Computed values

RPBE run on pseudomorphic Ta overlayer on clean cubic TaN(100) (remark: the same calculation in r2SCAN+rVV10 missed its lab check on wetting; includes a change of the substrate itself; a soft, vacancy-free slab, unlike the real crystal; the slab's layers can slide, which moves energies by 0.2 eV) finished: energy per atom to add monolayer 3 from the unstrained bulk metal = 0.01 eV
ωB97M-V//ωB97X-D3(BJ) run on gaseous IrCp(CO)(OH2), name: aqua(carbonyl)(cyclopentadienyl)iridium finished: change in the cation's energy on relaxing from the neutral's geometry = -0.28 eV, change in the anion's energy on relaxing from the neutral's geometry (the anion is in loosely held pieces) = -1.07 eV
RPBE on rescaled r2SCAN geometries run on IrAl intermetallic (Pm-3m), free-standing (100) slab, 3.14 nm thick,, 21 atomic planes, top and bottom surfaces terminated by aluminum finished: density of states at the Fermi level = 0.294 states/(eV atom)
r2SCAN+rVV10 run on ZrBr4 on hydroxylated α-Al2O3(0001) with 15.3 bridging OH per nm², molecular adsorbate, areal density 0.73 nm⁻² (remark: not checked against measurements) finished: adsorption energy (negative if bound) = -2.75 eV
transition-state theory on optB88-vdW//r2SCAN+rVV10 run on methylated amorphous SiO2 with 2.8 Si-CH3/nm² and 1.4 OH/nm² (model of SiOCH), RuO4 adsorbed on a full inhibitor layer of HCOOH (bound by HCOOH + OH* → CHO2* + H2O; 1.4 per nm²), 1.45 nm² periodic slab model (remark: not checked against measurements; one patch of a glass that a learned potential made; the slab may have a lower form; with estimated vibrations) finished: Arrhenius activation energy of molecular desorption (250 °C) = 0.51 eV, log10 of the rate constant of molecular desorption in s⁻¹ (150 °C) = 9.3, log10 of the rate constant of molecular desorption in s⁻¹ (250 °C) = 10.5, log10 of the rate constant of molecular desorption in s⁻¹ (350 °C) = 11.3
PBEsol at r2SCAN's lattice run on monoclinic gallium oxide, C–N defect pair (CO–NO), charge +3, at a 3-fold site of O, C1 symmetry, local vibrational mode: the highest of 2, shared by the defect's C and N (remark: its lab check passed, but had no case like this; the structure may be metastable in r2SCAN) finished: harmonic wavenumber = 1472 cm-1
DFT-PBEsol run on Al3Ni intermetallic (Pnma), r2SCAN cell and atomic positions, with b > a > c finished: mean Fermi velocity = 7.32 ×10⁵ m/s
transition-state theory on r2SCAN+rVV10 run on clean W(110) surface, reaction Ru(acac)2(CO)2 → C12H13O6Ru* + H* (by C-H scission; Ru(acac)2(CO)2 = bis(acetylacetonato)dicarbonylruthenium), 1.48 nm² supercell, gas pressure 10 Pa (remark: this method missed its lab check on sticking probabilities; a lower path may exist; crowded by its periodic images; the adsorbed molecule has a nearly broken bond) finished: Arrhenius activation energy of the reaction from the adsorbed state (250 °C) = 1.59 eV, log10 of the prefactor of the reaction from the adsorbed state in s⁻¹ (250 °C) = 13.5, log10 of the rate constant of the reaction from the adsorbed state in s⁻¹ (250 °C) = -1.9
r2SCAN with half a core hole run on amorphous InGaZnO4 (cooled at 270 K/ps), O atom (neighbours Ga at 1.80 Å (which has 4 O), Zn at 1.93 Å (5 O), In at 2.10 Å (6 O)), defect-free, quenched sample 2, 1 eV broadening, energy scale calibrated to ZnO's measured peak (remark: such values missed their lab check; a learned potential made the glass) finished: onset of the O K-edge absorption (where the cross-section reaches 0.25 Mb) = 531.93 eV, centroid of the O K-edge absorption (over 528 to 548 eV) = 539.03 eV, peak energy of the O K-edge absorption (1st of 2 peaks) = 536.9 eV, peak energy of the O K-edge absorption (2nd of 2 peaks) = 542.8 eV
rev-vdW-DF2//r2SCAN+rVV10 run on otherwise H-covered Si(001)-2×1, with one Sb atom just under the site, reaction B2H6(g) → BH3* + BH3(g) (dissociative adsorption) at the two atoms of one dimer (bare Si and bare Si), 2.36 nm² cell (remark: r2SCAN+rVV10 missed its lab check on barriers; the products lie above the transition state; the saddle covers only part of the step) finished: activation barrier (from the adsorbed state) = 0.78 eV, transition-state energy (relative to the separated reactants) = 0.53 eV, overall barrier (largest rise from any state to a later one, desorption included) = 1.15 eV
TASK run on Zn on Al's site near the interface of amorphous Al2O3 on amorphous InGaZn4O7, 5.2 Å into the amorphous Al2O3 from interface 1, at a site bonded to 4 O (remark: one site in one model; the same calculation in HSE06 missed its lab check) finished: effective correlation energy U (charge 0) = 0.09 eV
HSE06 (partly with r2SCAN force constants) + T-matrix and Boltzmann transport run on C (carbon) (Fd-3m), H interstitial defect (H_i), charge 0, 1 unpaired e⁻, defect conc. 1E20/cm³ (remark: the same calculation in r2SCAN missed its lab check; leaves out scattering by the defect's spin or reorientation; from a small supercell, whose images affect the defect strongly) finished: lattice thermal conductivity at 300 K (with only the defect's force-constant change, as if it had no mass) = 1400 W/(m K)
HISS run on missing oxygen atom in amorphous In-Ga-Zn oxide with In, Ga and Zn in the atomic ratio 3:1:2, realization no. 1 of the 168-atom cell (remark: a learned potential made the glass; not checked against measurements; corrected for the glass's own relaxation) finished: transition level below conduction band (+2/0, between each charge's most stable site) = -0.34 eV
r2SCAN+rVV10//rev-vdW-DF2 run on Mo(110) with adsorbed Si(CH3)3(OH) (remark: the same calculation in rev-vdW-DF2 missed its lab check on binding energies) finished: harmonic free energy of adsorption at 10 Pa (200 °C) = 0.10 eV, harmonic free energy of adsorption at 10 Pa (300 °C) = 0.35 eV, harmonic free energy of adsorption at 10 Pa (400 °C) = 0.59 eV
transition-state theory on optB88-vdW//r2SCAN+rVV10 run on bare TiN(100) surface, reaction [C4H9S]* + RuO4 → [C4H9S]ORuO3* at a full inhibitor layer of butanethiol (bound by BuSH → C4H9S* + ½ H2; 5.6 per nm²), 1.78 nm² supercell, gas pressure 10 Pa (remark: not checked against measurements; from a constrained structure, not a true saddle; the reference layer relaxed to a lower form; the top may be a constrained point on the way into the layer; with estimated vibrations) finished: Arrhenius activation energy of the reaction from the adsorbed state (250 °C) = 1.24 eV, log10 of the rate constant of the reaction from the adsorbed state in s⁻¹ (250 °C) = 0.1, log10 of the reaction probability per collision (250 °C) = -10.4
harmonic transition-state theory on rev-vdW-DF2 run on the reaction HCO* → CH* + O* on Si-terminated hexagonal MoSi2(10-11) (remark: this method missed its lab check on barriers) finished: log10 of the forward rate constant in s⁻¹ (200 °C) = 8.7, log10 of the forward rate constant in s⁻¹ (300 °C) = 9.5, log10 of the forward rate constant in s⁻¹ (400 °C) = 10.0, log10 of the backward rate constant in s⁻¹ (300 °C, per site at unit coverages) = 0.3
rev-vdW-DF2 run on Ti(NMe2)4 adsorbed on Ru(0001), with a full layer of H in fcc hollows, molecular adsorbate, areal density 0.99 nm⁻² (remark: not checked against measurements; at best metastable, as a reacted form is lower in r2SCAN+rVV10) finished: adsorption energy (negative if bound) = -0.80 eV
PBE0-D3(BJ)//ωB97X-D3(BJ) run on gas-phase dissociative ionization e⁻ + SnCl3(OiPr) → SnCl2(OiPr) + Cl⁺ + 2 e⁻ (remark: not checked against measurements) finished: thermochemical threshold energy at 0 K = 16.49 eV
scalar-relativistic r2SCAN run on isolated neutral F–Nb diatomic system, screened-to-unscreened ratio of the internuclear potential, for the lowest state found (remark: not checked against measurements) finished: screening function (0.2 Å apart) = 0.266, screening function (0.25 Å apart) = 0.209, screening function (0.3 Å apart) = 0.163, screening function (0.35 Å apart) = 0.130, screening function (0.4 Å apart) = 0.104, screening function (0.45 Å apart) = 0.0857
PBE0-D3(BJ) run on gas-phase reaction VH4 → VH3 + H (remark: not checked against measurements) finished: bond dissociation enthalpy at 298 K = 155.7 kJ/mol, reaction entropy at 298 K and 1 bar = 112 J/(mol K)
PBEsol ΔSCF on r2SCAN+rVV10 geometries run on bare AlN(10-10) surface, surface Al atom (bonded to 3 N, and to N of the adsorbate; 0.1 Å below the adsorbate-free surface's top heavy atom) beside intact adsorbed aniline, coverage = 1.08/nm2 (remark: its lab check passed, but had no case like this) finished: core-level Al 2p3/2 binding-energy shift (relative to the substrate's own line) = 0.30 eV
r2SCAN+rVV10 run on Mo(NMe2)4 adsorbed on bare Cu2O(111), coverage 0.81 per nm², intact (remark: partly dissociated, with a bond stretched by over 18%) finished: deformation energy of the surface = 1.10 eV, deformation energy of the adsorbate = 3.06 eV, interaction energy of the deformed adsorbate and surface = -7.54 eV, nonlocal dispersion term of the adsorption energy = -1.09 eV
PW6B95-D3(BJ)//ωB97X-D3(BJ) run on the gas-phase ligand exchange RuCp2 + AlH3 → RuHCp + AlH2Cp (remark: not checked against measurements) finished: reaction enthalpy at 298 K = 272.8 kJ/mol
PBEsol on HSE06 geometries run on zinc-blende GaP (F-43m), vacancy of Ga next to a vacancy of P, charge -1, spin 1/2, about Cs symmetry, nucleus: Ga with 4 P at 2.36 to 2.38 Å, 3.75 Å from the atom with the most spin, mean of 2 alike (remark: this charge is never the stable one) finished: net spin on the atom (in its Voronoi cell) = 0.011 electrons